Computed values

Calculations on SnThRbCsS4 (P2/m, no. 10) with r2SCAN (remark: without LO-TO splitting) yield an ω_max(Γ) of 292 cm-1. With optPBE-vdW, we obtain for InScCs2Br6 (R-3, no. 148) (remark: without LO-TO splitting) an ω_max(Γ) of 214 cm-1. Calculations on indium monotelluride-II (-1.2% equibiaxial strain in (111)) with r2SCAN (remark: without LO-TO splitting) yield an ω_max(Γ) of 86 cm-1. Calculations on Pt2Mo-type VNi2 (Immm) (+2% uniaxial strain along [001]) with r2SCAN (remark: without LO-TO splitting) yield an ω_max(Γ) of 277 cm-1. With HSE06, we obtain for In3Ta (I4/mmm, no. 139) (remark: without LO-TO splitting) an ω_max(Γ) of 166 cm-1. Calculations on barium antimonate (Pbam, no. 55) with PET-OMat-S+D3(BJ) (machine-learned potential) (remark: without LO-TO splitting) yield an ω_max(Γ) of 727 cm-1. Calculations on sodium niobium oxide (P4mm, no. 99) with HSE06 (remark: without LO-TO splitting) yield an ω_max(Γ) of 690 cm-1. With r²SCAN+D3(BJ), we obtain for yttrium sulfide fluoride (Pnma, no. 62) (remark: without LO-TO splitting) an ω_max(Γ) of 471 cm-1. With PET-MAD-S 1.6 (machine-learned potential), we obtain for Sn2Ge3S2Te3 (Cm) (+1% uniaxial strain along [100]) (remark: without LO-TO splitting) an ω_max(Γ) of 259 cm-1. Calculations on copper(III) fluoride (R-3c, no. 167) (-1.2% equibiaxial strain in (10-10)) with WC (remark: without LO-TO splitting) yield an ω_max(Γ) of 545 cm-1. Calculations on A15 PtV3 (ε_[110] = +0.75%, uniaxial) with r2SCAN (remark: without LO-TO splitting) yield an ω_max(Γ) of 272 cm-1. Calculations on Zn4Sr (I4/mmm, no. 139) with SevenNet-l3i5 (machine-learned potential) (remark: without LO-TO splitting) yield an ω_max(Γ) of 206 cm-1. Calculations on In5NP4 (R3m, no. 160) (ε_[0001] = +3%, uniaxial) with r2SCAN (remark: without LO-TO splitting) yield an ω_max(Γ) of 488 cm-1. Calculations on FeAgI4 (I-4, no. 82) with r2SCAN (remark: not the ground state; without LO-TO splitting) yield an ω_max(Γ) of 230 cm-1. Calculations on Mg2Al2S3Te2 (P-3m1) (-2.4% biaxial strain in the (0001) plane, other dimensions held) with HSE06+D3 (remark: without LO-TO splitting) yield an ω_max(Γ) of 588 cm-1. With PET-OMAD-S (machine-learned potential), we obtain for AlCdSbS (R3m, no. 160) (remark: without LO-TO splitting) an ω_max(Γ) of 406 cm-1.